Calculated properties

Task: estimate the PBEsol on rescaled r2SCAN geometries result for a free-standing [001] NW (diameter 1.54 nm) of orthorhombic HfSi<sub>2</sub> (hafnium disilicide) (space group No. 63) (longitudinal transport at 300 K, one 42-atom Hf<sub>14</sub>Si<sub>28</sub> unit per period) (remark: not checked against measurements; partly reconstructed from the ideal cut).
Answer: ballistic conductance G<sub>b</sub> 5.78 G₀, area-specific ballistic conductance G<sub>bal</sub>/A 0.243 ×10¹⁵ S/m², Sharvin conductance per unit area relative to the bulk value 0.575 and σ/σ<sub>bulk</sub> in the constant relaxation time approximation with τ = τ<sub>bulk</sub> 0.296